Calculated properties

formula; space group; system; method; remark; formation energy from the elements [eV atom⁻¹]
Pb3HgTe4 (lead mercury telluride); No. 215; -; DFT (r2SCAN); -; -0.22
intermetallic In2Sn7; No. 162; -; SevenNet-0 (machine-learned potential); -; 0.01
BaCo2Si (barium cobalt silicide); No. 59; -; DFT (PBEsol); -; -0.26
intermetallic Zr6AgAu; No. 200; -; DFT (r2SCAN); -; -0.20
AgHg2InSe4 (silver mercury indium selenide); No. 1; -; PET-MAD-S 1.6 (machine-learned potential); -; -0.38
Ba2BiVN4 (barium bismuth vanadium nitride); No. 99; -; PET-MAD-S 1.6 (machine-learned potential); -; -0.58
Ba2CuF2O2; No. 139; -; MS2; doubtful: it includes the strain energy of another functional's geometry; -2.71
intermetallic AgScPt2Ga2; No. 164; -; r2SCAN-L; -; -0.72
Ta4W2Mo3; P-3m1; -; rSCAN; doubtful: it includes the strain energy of another functional's geometry; -0.15
AsCdPbSb; No. 24; -; DFT (r2SCAN); -; -0.02
Li2WF6 (lithium tungsten fluoride); No. 149; -; DFT (r2SCAN); -; -2.73
Pt2VS6; C2/m; -; r2SCAN+rVV10; doubtful: it includes the strain energy of another functional's geometry; -0.62
AsClTe; No. 156; -; rev-vdW-DF2; -; -0.41
wakefieldite (O4VY); -; -; DFT (r2SCAN); -; -3.34
AsPdSbSrZn; No. 129; -; hybrid DFT (HSE06); doubtful: it includes the strain energy of another functional's geometry; -0.72
intermetallic VAg3; No. 221; -; PET-OMat-S (machine-learned potential); -; 0.34
As3CdCsO6; No. 146; -; DFT (PBEsol); -; -1.31
InNi4; Immm; spins ferromagnetic; BLYP; doubtful: it includes the strain energy of another functional's geometry; 0.15
Y3N2; R-3m; -; DFT (PBEsol); -; -1.46
Ba2FInO3; No. 129; -; DFT (PBEsol); -; -2.58
SbP3N4; Cm; -; RPA@r2SCAN; -; 0.24
NbMoInC (niobium molybdenum indium carbide); No. 164; -; SevenNet-l3i5 (machine-learned potential); -; -0.24
Rb3CoH6 (rubidium cobalt hydride); No. 225; -; mBEEF; -; -0.28
ordered TiS0.5Se1.25Te0.25; No. 156; -; optPBE-vdW; -; -1.18